Calculated properties

HISS gives oxygen vacancy (V_O) close to the interface between amorphous SiO2 and amorphous InGaZnO4 (0.1 Å into the amorphous SiO2 from interface 2) (remark: one site in one model; shallow levels aren't counted; a nearby site is lower; a lower state of another sort isn't counted) an energetically favored charge state with the Fermi level at the top of the valence band of amorphous InGaZnO4 of 2 e and a most stable charge state when E_F lies at the CBM of a-InGaZnO4 of 0.00 e.